First-principles data

Compound & System & Theory & Remark & Result \\
\hline
4H-carborundum & complex formed by silicon-site gallium and carbon-site sulfur ($\mathrm{Ga_{Si}}$–$\mathrm{S_{C}}$), 4H polytype, charge 0, spin 1/2, on the hexagonal site of C and the hexagonal site of Si, about C1 symmetry, nucleus: C with 4 Si at 1.87 to 1.90 Å, 4.52 Å from the atom with the most spin & HSE06 & may not be the lowest state of this charge; the cell is far too small for this state; sensitive to the k-mesh & Voronoi spin population of the atom 0.011 electrons; N$_{s}$↑ − N$_{s}$↓ in the atom's PAW sphere 0.005 electrons; local p-channel spin population (PAW-sphere projection) 0.002 electrons \\
monoclinic hafnium(IV) oxide & complex formed by hafnium-site silicon and copper in an interstitial position ($\mathrm{Si_{Hf}}$–$\mathrm{Cu_{i}}$), charge +2, spin 1/2, about C1 symmetry, nucleus: Hf with 7 O at 2.08 to 2.21 Å and 1 Cu at 2.74 Å, 2.74 Å from the atom with the most spin & PBEsol on HSE06 geometries & - & Voronoi spin population of the atom -0.004 electrons \\